When a two-dimensional crystal of GeS (germanium monosulfide) is calculated with PET-OMat-S (machine-learned potential), the mean 2D Young's modulus is 36.40 N/m. We ran PBE on a two-dimensional crystal of ordered PbS$_{0.5}$Se$_{0.5}$ and found that its mean 2D Young's modulus is 33.07 N/m. When a two-dimensional crystal of PbSe (lead(II) selenide) is calculated with PET-OMAD-S (machine-learned potential), the mean 2D Young's modulus is 44.11 N/m. We ran Stillinger-Weber (force field) on a two-dimensional crystal of MoSSe and found that its mean 2D Young's modulus is 96.59 N/m. We ran SevenNet-l3i5 (machine-learned potential) on a two-dimensional crystal of SnS$_2$ (tin(IV) sulfide) and found that its mean 2D Young's modulus is 55.40 N/m. When a two-dimensional crystal of ordered Cd$_{0.5}$Zn$_{0.5}$I$_2$ is calculated with SevenNet-l3i5+D3(BJ) (machine-learned potential), the mean 2D Young's modulus is 20.50 N/m. We ran PBEsol on a two-dimensional crystal of Ge$_2$NBr and found that its mean 2D Young's modulus is 70.23 N/m. We ran PET-OMAD-S (machine-learned potential) on a two-dimensional crystal of Ge$_2$Sc$_2$S$_5$ and found that its mean 2D Young's modulus is 130.2 N/m. We ran PET-OMAD-S (machine-learned potential) on a sheet of InGaSe2 and found that its mean 2D Young's modulus is 52.92 N/m. When a two-dimensional crystal of AlBAs$_2$ is calculated with PBEsol, the mean 2D Young's modulus is 72.60 N/m. We ran LDA on a sheet of GaSe and found that its mean 2D Young's modulus is 73.24 N/m. When a two-dimensional crystal of NbS$_2$I$_2$ is calculated with PET-MAD-S 1.6 (machine-learned potential), the mean 2D Young's modulus is 37.21 N/m. When a two-dimensional crystal of ordered Hg$_{0.5}$Zn$_{0.5}$I$_2$ is calculated with LDA, the mean 2D Young's modulus is 26.22 N/m. When a two-dimensional crystal of MgO (magnesia) is calculated with PBEsol, the mean 2D Young's modulus is 181.4 N/m. We ran PET-OMAD-S (machine-learned potential) on a two-dimensional crystal of ordered MoS$_{1.5}$Se$_{0.5}$ and found that its mean 2D Young's modulus is 113.7 N/m. When a sheet of MgCl2 is calculated with PBE, the mean 2D Young's modulus is 34.61 N/m. When a two-dimensional crystal of WSSe is calculated with MACE-MPA-0 (machine-learned potential), the mean 2D Young's modulus is 86.64 N/m. When a two-dimensional crystal of InS (indium monosulfide) is calculated with SevenNet-0 (machine-learned potential), the mean 2D Young's modulus is 48.59 N/m. When a sheet of MoTe2 is calculated with PBEsol, the mean 2D Young's modulus is 88.20 N/m. When a two-dimensional crystal of HfSe$_2$ (hafnium diselenide) is calculated with PBEsol, the mean 2D Young's modulus is 69.67 N/m. When a two-dimensional crystal of GeSb$_2$SeTe$_3$ is calculated with PBEsol, the mean 2D Young's modulus is 86.07 N/m. When a two-dimensional crystal of ZrSe$_2$ (zirconium diselenide) is calculated with PBEsol, the mean 2D Young's modulus is 64.27 N/m. When a two-dimensional crystal of InSe (indium monoselenide) is calculated with revPBE+D3(BJ), the mean 2D Young's modulus is 22.64 N/m. When a two-dimensional crystal of Bi$_2$SeTe$_2$ is calculated with PBEsol, the mean 2D Young's modulus is 58.53 N/m. We ran r2SCAN+SOC on a sheet of ZrS2 and found that its mean 2D Young's modulus is 78.86 N/m. When a two-dimensional crystal of BiTeI (bismuth telluride iodide) is calculated with PET-OMat-S (machine-learned potential), the mean 2D Young's modulus is 24.00 N/m. We ran PBE on a two-dimensional crystal of CdBr$_2$ (cadmium(II) bromide) and found that its mean 2D Young's modulus is 22.12 N/m. When a two-dimensional crystal of AsSbS$_3$ is calculated with PBEsol, the mean 2D Young's modulus is 77.95 N/m. When a two-dimensional crystal of YCl$_3$ (yttrium(III) chloride) is calculated with MACE-MPA-0 (machine-learned potential), the mean 2D Young's modulus is 12.99 N/m. When a two-dimensional crystal of PbCl$_2$ (lead(II) chloride) is calculated with PBEsol, the mean 2D Young's modulus is 15.74 N/m. We ran PET-OMat-S (machine-learned potential) on a sheet of C and found that its mean 2D Young's modulus is 333.0 N/m. We ran PBEsol on a sheet of LiO4Br and found that its mean 2D Young's modulus is 19.68 N/m.